Formula  System  Functional  Remark  Result
amorphous Si3N4 with 4.3 NH2 and 4.3 NH per nm²  methoxytrimethylsilane adsorbed, 1.16 nm² cell  transition-state theory on r2SCAN+rVV10  not checked against measurements; one patch of a glass that a learned potential made; the slab has a lower form  Arrhenius activation energy for molecular desorption (250 °C) 0.60 eV; lg(A/s⁻¹) for desorption of the undissociated molecule, T = 250 °C 17.4; log10 of the molecular desorption rate constant in s⁻¹ at 150 °C 10.2; log10 of the molecular desorption rate constant in s⁻¹ at 250 °C 11.6; log10 of the molecular desorption rate constant in s⁻¹ at 350 °C 12.5; log10 of the molecular desorption rate constant in s⁻¹ at 450 °C 13.1
bare ruthenium(0001)  RuO4 adsorbed on a full inhibitor layer of ethanol (bound by EtOH → C2H5O* + ½ H2; 5.7 per nm²), less one molecule per cell,, slab cell with a surface area of 1.57 nm²  transition-state theory on r2SCAN+rVV10  not checked against measurements; the adsorbed precursor is ionized, so this holds only at about one per cell; with estimated vibrations  Arrhenius activation energy for molecular desorption (250 °C) 1.03 eV; lg(A/s⁻¹) for desorption of the undissociated molecule, T = 250 °C 15.4; log10 of the molecular desorption rate constant in s⁻¹ at 150 °C 3.1; log10 of the molecular desorption rate constant in s⁻¹ at 250 °C 5.5; log10 of the molecular desorption rate constant in s⁻¹ at 350 °C 7.1
amorphous Al2O3 with 7.2 OH/nm²  MoO2Cl2 adsorbed on a full inhibitor layer of butylphosphonic acid (bound by BuPO3H2 + OH* → PC4H10O3* + H2O; 5.4 per nm²), less one molecule per cell,, slab cell with a surface area of 1.11 nm²  transition-state theory on optB88-vdW//r2SCAN+rVV10  not checked against measurements; one patch of a glass that a learned potential made; the reference layer relaxed to a lower form; the slab has a lower form; with estimated vibrations  Arrhenius activation energy for molecular desorption (400 °C) 1.13 eV; log10 of the molecular desorption rate constant in s⁻¹ at 250 °C 7.5; log10 of the molecular desorption rate constant in s⁻¹ at 400 °C 10.0; log10 of the molecular desorption rate constant in s⁻¹ at 550 °C 11.5
bare tungsten(110)  tetrakis(dimethylamido)hafnium adsorbed on a full inhibitor layer of 3-hexyne (bound by hexyne → C6H9* + ½ H2; 3.4 per nm²), less one molecule per cell,, slab cell with a surface area of 1.48 nm²  transition-state theory on r2SCAN+rVV10  not checked against measurements; with estimated vibrations  Arrhenius activation energy for molecular desorption (250 °C) 0.77 eV; lg(A/s⁻¹) for desorption of the undissociated molecule, T = 250 °C 19.1; log10 of the molecular desorption rate constant in s⁻¹ at 150 °C 9.9; log10 of the molecular desorption rate constant in s⁻¹ at 250 °C 11.6; log10 of the molecular desorption rate constant in s⁻¹ at 350 °C 12.8
amorphous SiO2 with 4.1 OH/nm²  RuO4 adsorbed on a full inhibitor layer of CF3COOH (bound by CF3COOH + OH* → C2O2F3* + H2O; 3.4 per nm²), less one molecule per cell,, slab cell with a surface area of 1.45 nm²  transition-state theory on r2SCAN+rVV10  not checked against measurements; one patch of a glass that a learned potential made; the slab has a lower form; with estimated vibrations  Arrhenius activation energy for molecular desorption (250 °C) 0.42 eV; lg(A/s⁻¹) for desorption of the undissociated molecule, T = 250 °C 15.4; log10 of the molecular desorption rate constant in s⁻¹ at 150 °C 10.4; log10 of the molecular desorption rate constant in s⁻¹ at 250 °C 11.4; log10 of the molecular desorption rate constant in s⁻¹ at 350 °C 12.0
amorphous HfO2 with 6.7 OH/nm²  (cyclopentadienyl)tris(dimethylamido)hafnium adsorbed on a full inhibitor layer of hexanethiol (bound by HexSH + OH* → C6H13S* + H2O; 4.2 per nm²), less one molecule per cell,, slab cell with a surface area of 1.19 nm²  transition-state theory on r2SCAN+rVV10  not checked against measurements; one patch of a glass that a learned potential made; the reference layer relaxed to a lower form; with estimated vibrations  Arrhenius activation energy for molecular desorption (250 °C) 0.79 eV; lg(A/s⁻¹) for desorption of the undissociated molecule, T = 250 °C 19.1; log10 of the molecular desorption rate constant in s⁻¹ at 150 °C 9.7; log10 of the molecular desorption rate constant in s⁻¹ at 250 °C 11.5; log10 of the molecular desorption rate constant in s⁻¹ at 350 °C 12.7